Calculated properties

| formula | symmetry | system | functional | volume per atom [Å^3/atom] |
|---|---|---|---|---|
| hafnium scandium nitride (HfSc3N4) | Pm-3m | uniaxial [001] strain of +3% | RPBE | 12 |
| ordered FeS0.5Se0.5 | P-6m2 | under 4 GPa | SevenNet-0 (machine-learned potential) | 13 |